{"formula": "Al3In2P4Sb", "sg": "R3m, rhombohedral", "case": "+2% (11-20) biaxial strain, out-of-plane dimension fixed", "xc": "PBEsol", "elastic strain energy [meV atom⁻¹]": 9.662, "average in-plane stress (σxx + σyy)/2 (tensile > 0) [GPa]": 3.093}
{"formula": "Ag4NaBr5", "sg": "I4/mmm, tetragonal", "case": "+0.8% (001) biaxial strain", "xc": "r2SCAN", "elastic strain energy [meV atom⁻¹]": 0.578, "average in-plane stress (σxx + σyy)/2 (tensile > 0) [GPa]": 0.461}
{"formula": "GeBi4Te7", "sg": "P-3m1, trigonal", "case": "applied [1-100]–[0001] shear of +4.5%", "xc": "rVV10", "elastic strain energy [meV atom⁻¹]": 6.690, "shearing stress (τ) [GPa]": 1.394}
{"formula": "Sn2Ge3S2Se3", "sg": "R3m", "case": "-1.5% uniaxial strain along [0001]", "xc": "MACE-MPA-0 (machine-learned potential)", "elastic strain energy [meV atom⁻¹]": 0.169, "σ (uniaxial, tension positive) [GPa]": -0.136}
{"formula": "Zn2STe", "sg": "P-4m2, tetragonal", "case": "uniaxial strain ε = -1.6% along [001]", "xc": "LDA", "elastic strain energy [meV atom⁻¹]": 0.828, "σ (uniaxial, tension positive) [GPa]": -0.808}
{"formula": "CuIrHf", "sg": "Cmcm, orthorhombic", "case": "-2.25% (010) biaxial strain", "xc": "PET-MAD-S 1.6 (machine-learned potential)", "elastic strain energy [meV atom⁻¹]": 14.66, "average in-plane stress (σxx + σyy)/2 (tensile > 0) [GPa]": -6.414}
{"formula": "BeSe", "sg": "P4/nmm", "case": "+1% uniaxial strain along [100], other dimensions held", "xc": "r2SCAN+D3(BJ)", "elastic strain energy [meV atom⁻¹]": 0.745, "σ (uniaxial, tension positive) [GPa]": 1.280}
{"formula": "6H-SiC", "sg": "P63mc", "case": "+3% biaxial strain in the (11-20) plane", "xc": "Vashishta (force field)", "elastic strain energy [meV atom⁻¹]": 24.54, "average in-plane stress (σxx + σyy)/2 (tensile > 0) [GPa]": 12.04}
{"formula": "PbCdAg2S2Se2", "sg": "Fmm2, orthorhombic", "case": "applied [100]–[010] shear of +2.4%", "xc": "HSE12+SOC", "elastic strain energy [meV atom⁻¹]": 0.370, "shearing stress (τ) [GPa]": 0.182}
{"formula": "Sc4As3S", "sg": "Cmmm, orthorhombic", "case": "+2% (001) biaxial strain, out-of-plane dimension fixed", "xc": "PET-MAD-S 1.6 (machine-learned potential)", "elastic strain energy [meV atom⁻¹]": 9.814, "average in-plane stress (σxx + σyy)/2 (tensile > 0) [GPa]": 3.771}
{"formula": "Cd2SeTe", "sg": "R3m", "case": "+2% uniaxial strain along [0001], other dimensions held", "xc": "CHGNet 0.3.0+D3(BJ) (machine-learned potential)", "elastic strain energy [meV atom⁻¹]": 2.155, "σ (uniaxial, tension positive) [GPa]": 1.072}
{"formula": "PtZrHfSe6", "sg": "P3m1, trigonal", "case": "applied [11-20]–[1-100] shear of +1.12%", "xc": "r2SCAN+D3(BJ)", "elastic strain energy [meV atom⁻¹]": 0.491, "shearing stress (τ) [GPa]": 0.583}
{"formula": "B2AsSb", "sg": "P-4m2", "case": "+3% shear strain between [100] and [001]", "xc": "PET-OMat-S (machine-learned potential)", "elastic strain energy [meV atom⁻¹]": 5.085, "shearing stress (τ) [GPa]": 3.280}
{"formula": "wurtzite cadmium monoxide", "sg": "P6_3mc, hexagonal", "case": "uniaxial strain ε = +1% along [1-100]", "xc": "PBEsol", "elastic strain energy [meV atom⁻¹]": 0.225, "σ (uniaxial, tension positive) [GPa]": 0.480}
{"formula": "rutile HfO2", "sg": "P42/mnm", "case": "+2% biaxial strain in the (001) plane", "xc": "PBEsol", "elastic strain energy [meV atom⁻¹]": 11.03, "average in-plane stress (σxx + σyy)/2 (tensile > 0) [GPa]": 7.270}
{"formula": "AlGa2P3", "sg": "I-4m2, tetragonal", "case": "+3% (001) biaxial strain, out-of-plane dimension fixed", "xc": "PET-OMat-S (machine-learned potential)", "elastic strain energy [meV atom⁻¹]": 19.46, "average in-plane stress (σxx + σyy)/2 (tensile > 0) [GPa]": 4.668}